Computed values

rev-vdW-DF2 run on the reaction HF* → F* + H* on Mo(321) finished: F-H distance in the transition state (breaking bond) = 1.19 Å, magnitude of the transition state's imaginary frequency (rigid slab) = 1011 cm-1, net Bader charge on the adsorbate in the transition state = -0.45 e, zero-point correction to the forward barrier = -0.14 eV
rev-vdW-DF2 run on surface reaction HF_ads + O_ads → OH_ads + F_ads on Rh(211) finished: F-H distance in the transition state (breaking bond) = 1.05 Å, H-O distance in the transition state (forming bond) = 1.39 Å, magnitude of the transition state's imaginary frequency (rigid slab) = 68 cm-1, net Bader charge on the adsorbate in the transition state = -0.88 e, zero-point correction to the forward barrier = -0.01 eV